Computed values

[r2SCAN on HSE06 geometries] rutile (TiO2), Ir substituting for Ti, charge +3, spin 1, about D2h symmetry, nucleus: Ti with 6 O at 1.84 to 2.10 Å, 3.08 Å from the atom with the most spin, mean of 2 alike (remark: hardly checked against measurements for such a metal; the ground state is unsure; in a test radical the isotropic part was over 25% off the all-electron value): isotropic ⁴⁷Ti hyperfine coupling a = -5.59 MHz, axial ⁴⁷Ti hyperfine coupling b (A∥ = a + 2b) = -1.09 MHz
[PBEsol] (-111)-oriented monoclinic HfO2 with a bare surface, band of the Hf-F stretch of F bonded to Hf and Mo (mixed with the symmetric Mo-F stretch of F bonded to Hf and Mo; the highest in wavenumber of 3 such; one mode per cell) at the reacting site after the step MoF6 → MoF5* + F*, supercell cross-section 1.3 nm² (remark: not checked against measurements; other bonds also changed, which the equation doesn't show; the product may have lower forms): infrared intensity (per cell, field normal to the surface) = 130 km/mol
[DD-PBE0 on HSE06 geometries] ZrHfO4 (#7), N–Y defect pair (N_O–Y_Zr), polar orthorhombic phase, Hf and Zr in alternate (001) planes, charge +3, spin 1/2, on the O site with 1 Hf and 2 Zr at a mean 2.11 Å, about C1 symmetry, nucleus: O with 1 N at 1.33 Å, 2 Hf at 2.24 to 2.25 Å and 1 Zr at 2.69 Å, 1.33 Å from the atom with the most spin: isotropic ¹⁷O hyperfine coupling a = -20.8 MHz, axial ¹⁷O hyperfine coupling b (A∥ = a + 2b) = -39.1 MHz, quadrupole coupling eQVzz/h of ¹⁷O = -11.5 MHz, net spin on the atom (in its Voronoi cell) = 0.213 electrons
[r2SCAN] amorphous InZnO_x (In/Zn = 1/5), O atom (bonded to 1 In and 3 Zn; 3.65 Å from the defect) at an O vacancy holding one H (charge -1; as H on metal; the missing O was bonded to 1 In and 3 Zn; nearest metals Zn at 1.6 Å, Zn at 1.9 Å, In at 2.1 Å, Zn at 2.5 Å and Zn at 3.1 Å) (remark: not checked against measurements; a learned potential made the glass; it may ionize in a larger cell; metals trap two of the electrons, and in HSE06 such forms are almost never as stable as charge +1; without the cell's charged background, about 0.2 eV higher per unit of positive charge; with the core hole its sign may differ): initial-state O 1s binding-energy shift (relative to its element's mean in the defect-free film) = 0.48 eV, initial-state O 1s binding-energy shift (relative to the same atom without the defect) = -0.07 eV
[r2SCAN+rVV10] α-cristobalite SiO2(101) surface with 4.9 single silanol groups per nm², band of the O-H stretch of hydrogen-bonded OH bonded to Si (one mode per cell) at the reacting site before the step O-MoOCl3* + NH3 → O-MoOCl2(NH2)* + HCl (earlier: MoOCl4 binds at O-H and loses Cl as HCl), supercell cross-section 1.6 nm² (remark: not checked against measurements): infrared intensity (per cell, field normal to the surface) = 130 km/mol
[r2SCAN-D4//ωB97X-D3(BJ)] gas-phase ion-pair formation e⁻ + ZrPh(OMe)3 → ZrPh(OMe)2⁺ (rearranged) + OCH3⁻ + e⁻ (remark: not checked against measurements): thermochemical threshold energy at 0 K = 8.99 eV
[HSE06 ΔSCF] a-HfO2 on a-In3GaZn2O8, O atom (bonded to 1 H at 0.96 Å and 2 Hf at 2.15 to 2.25 Å; bonded to the added H; 1.0 Å into the amorphous HfO2 from the interface) at an O vacancy with added NH (charge +6; 0.7 Å into the amorphous In3GaZn2O8 from the interface) in a stack (remark: atoms' shifts narrowly missed their lab check; one small model of the interface; includes a wider rearrangement of the stack; atoms move off their sites; the passivant doesn't stay bonded at the defect; a lower structure may be missing): core-level O 1s binding-energy shift (relative to the same atom without the defect) = 3.12 eV
[PW6B95-D3(BJ)//ωB97X-D3(BJ)] the gas-phase protolysis Ti(CH3O)2F2 + CH3OH → Ti(CH3O)3F + HF (remark: the same calculation in ωB97M-V missed its lab check on transition metals' reaction enthalpies): reaction enthalpy at 298 K = 38.5 kJ/mol
[HSE06] In-site As near the HfO2/InAs(001) interface with indium-terminated InAs, 6.7 Å into the InAs from interface 2, the lower cation-terminated (001) face of InAs against HfO2, at a site bonded to 4 As (remark: one site in one model; shallow levels aren't counted): stable charge across the gap of InAs = 2 e
[LAK on r2SCAN geometries] amorphous InZnO_x (In/Zn = 5/1), In atom (bonded to 6 O; 2.72 Å from the defect) at interstitial H (charge -1; as a hydroxyl; nearest metals Zn at 2.5 Å, Zn at 2.6 Å, In at 2.7 Å, In at 2.7 Å and In at 2.8 Å) (remark: such values missed their lab check, which had only other elements; a learned potential made the glass; it may ionize in a larger cell; metals trap two of the electrons, and in HSE06 such forms are almost never as stable as charge +1): quadrupole coupling C_Q of ¹¹⁵In = 142 MHz
[r2SCAN on HSE06 geometries] rutile GeO2, N–N defect pair (N_O–N_O), charge +1, spin 1/2, about C1 symmetry, nucleus: Ge with 5 O at 1.84 to 1.93 Å and 1 N at 1.93 Å, 1.93 Å from the atom with the most spin (remark: this charge is never the stable one; the sign means little, as η is near 1): quadrupole coupling eQVzz/h of ⁷³Ge = -26.8 MHz
[r2SCAN ΔSCF on r2SCAN+rVV10 geometries] pristine Mo(110), surface Mo atom (bonded to 10 Mo, and to 2 Cl and W of the adsorbate; 0.2 Å above the adsorbate-free surface's top heavy atom) beside reacted WCl6 (split into Cl2W (on Mo) and 4 × Cl (on Mo)), adsorbed at a surface density of 0.89 × 10¹⁴ per cm² (remark: its lab check passed, but had no case like this; other products may be lower): core-level Mo 3d5/2 binding energy (from the Fermi level, calibrated to one measured line) = 227.87 eV, core-level Mo 3d5/2 binding-energy shift (relative to the substrate's own line) = -0.03 eV, initial-state part of the Mo 3d5/2 shift (relative to the substrate's own line) = 0.19 eV, final-state (screening) part of the Mo 3d5/2 shift (relative to the substrate's own line) = -0.22 eV
[rev-vdW-DF2] bare Co(0001) surface, band of the symmetric Co-Cl stretch of Cl bonded to three Co (mixed with the motion of the slab's own bonds; one mode per cell) at the reacting site after the step HfCl4 → HfCl3* + Cl*, supercell cross-section 0.8 nm² (remark: such values missed their lab check in r2SCAN+rVV10; the product may have lower forms): harmonic wavenumber = 300 cm-1
[HSE06 on r2SCAN geometries] amorphous InZnO_x (In/Zn = 2/1), O atom (neighbours In at 2.04 Å (which has 4 O), In at 2.10 Å (5 O), In at 2.34 Å (5 O), In at 2.47 Å (6 O); 2.39 Å from the defect) at an O vacancy (charge +2; the missing O was bonded to 3 In and 1 Zn; nearest metals In at 2.3 Å, In at 2.3 Å, In at 2.6 Å, Zn at 2.7 Å and In at 3.3 Å) (remark: such values missed their lab check; a learned potential made the glass; includes a lasting rearrangement of the glass): quadrupole coupling C_Q of ¹⁷O = -2.40 MHz, field-gradient asymmetry η = 0.15
[r2SCAN+rVV10] reconstructed hydroxylated tetragonal SrTiO3(001), SrO-terminated, with OH bridging two Sr and lattice OH, after replacing 1.7 OH per nm² by Br, reaction OH(surface) + 1/2 Br2(g) → Br(surface) + 1/2 O2(g) + 1/2 H2(g), 1.21 nm^2 surface supercell (remark: not checked against measurements): mean reaction energy (from zero up to this coverage) = 0.75 eV
[r2SCAN+rVV10] SiH2I2 on hydroxylated wz-ZnO(0001) with 5.6 nm⁻² bridging OH, molecularly adsorbed at 0.92 per nm² (remark: the slab has an unscreened polarization field; at best metastable, as a reacted form is lower in r2SCAN+rVV10; a bond of the surface opens): deformation energy of the surface = 1.22 eV, deformation energy of the adsorbate = 1.55 eV, interaction energy of the deformed adsorbate and surface = -4.53 eV, nonlocal dispersion term of the adsorption energy = -0.42 eV, zero-point energy change on adsorption = 0.03 eV, highest harmonic wavenumber of the adsorbate = 2247 cm-1
[r2SCAN+rVV10] Si0.5Ge0.5(100) bearing OH at the Si end and H at the Ge end of each dimer, zigzagging along the dimer row, band of the antisymmetric N-C stretch of CH3 bonded to N (3 modes per cell) at the reacting site after the step O-H* + Hf(NMe2)4 → O-Hf(NMe2)3* + HNMe2, supercell cross-section 1.2 nm² (remark: one random arrangement of the alloy; the product may have lower forms): harmonic wavenumber (intensity-weighted mean) = 1184 cm-1
[PBEsol] hydroxylated α-Al2O3(1-102), with 4.1 terminal OH and 4.1 bridging OH per nm², band of the bend of OH bonded to three Al (the 3rd highest in wavenumber of 4 such; one mode per cell) at the reacting site after the step O-H* + HfCl4 → O-HfCl3* + HCl, 1.2 nm² cell (remark: not checked against measurements; the product may have lower forms; rough, from few k-points): infrared intensity (per cell, summed over both in-plane directions) = 250 km/mol
[B2GP-PLYP-D3(BJ)//ωB97X-D3(BJ)] gaseous WCl5(thf)⁻, triplet, anion of: pentachloro(tetrahydrofuran)tungsten (remark: the singlet is spin-contaminated, so the true gap is probably about twice this): electronic energy of the singlet relative to the triplet = 0.33 eV
[LAK on r2SCAN geometries] amorphous In-Ga-Zn-O (In:Ga:Zn = 1:1:2), O atom (bonded to 1 In and 2 Ga; 3.23 Å from the defect) at an O vacancy (charge 0; the missing O was bonded to 1 In and 2 Zn; nearest metals Zn at 1.6 Å, Zn at 1.6 Å, In at 2.1 Å, Zn at 2.8 Å and In at 3.0 Å) (remark: such values missed their lab check; a learned potential made the glass): quadrupole coupling C_Q of ¹⁷O = 5.32 MHz
[PBEsol on HSE06 geometries] wurtzite AlN, O–Sc defect pair (O_N–Sc_Al), charge 0, spin 1/2, about C1 symmetry, nucleus: Sc with 3 N at 2.02 to 2.13 Å and 1 O at 2.14 Å, part of the defect and with the most spin (remark: transition-metal guests' couplings missed their lab check; the orbital term is left out, and may be large): isotropic ⁴⁵Sc hyperfine coupling a = 91.4 MHz, axial ⁴⁵Sc hyperfine coupling b (A∥ = a + 2b) = 31.6 MHz
[PBEsol on r2SCAN geometries] Ru-site B in amorphous Ru50Zr50, averaged over sites (remark: not checked against measurements; a learned potential made the glass): substitution energy (against bulk B and bulk Ru) = 0.27 eV
[ωB97X-D3(BJ)] product complex of the gas-phase protolysis NbCp(CO)4 + HCOOH → Nb(HCOO)(CO)4 + CpH, spin-zero state: Nb-C distance (bond that the reaction breaks) = 2.31 Å, Nb-C Mayer bond order (bond that the reaction breaks) = 2.38, H-O distance (bond that the reaction breaks) = 4.60 Å, H-O Mayer bond order (bond that the reaction breaks) = 0.00, Nb-O distance (bond that the reaction forms) = 2.25 Å, Nb-O Mayer bond order (bond that the reaction forms) = 0.65
[PBEsol (partly with r2SCAN force constants) + T-matrix and Boltzmann transport] 4H-SiC (P63mc), Zn on Si's site, 4H polytype, hexagonal (h) Si site, charge -1, 1 unpaired electron, no free-carrier scattering, averaged over directions (remark: the same calculation in r2SCAN missed its lab check on dopants that give free carriers; the defect's scattering is probably a little low; leaves out scattering by the defect's spin or reorientation; rough, as its electronic state depends on the k-points; sensitive to a small gap between the defect's levels): threshold defect concentration (lowering the lattice thermal conductivity at 300 K by 10%) = 1.9e+18 cm⁻³, threshold defect concentration (lowering the lattice thermal conductivity at 300 K by 50%) = 4.9e+19 cm⁻³